DFT results

B2GP-PLYP-D3(BJ)//ωB97X-D3(BJ) gives bond scission in a free CF$_{3}$CHO molecule to form CF$_{3}$ and HCO (parent molecule: trifluoroacetaldehyde) (remark: not checked against measurements) a D_0 of 3.39 eV.
r2SCAN-D4//ωB97X-D3(BJ) predicts that the gas-phase dissociative ionization e⁻ + n-C6H14 → CH3CH2CH2CH2CH2⁺ (rearranged) + CH3 + 2 e⁻ (parent molecule: hexane) has a 0 K thermochemical limit for the reaction of 10.36 eV.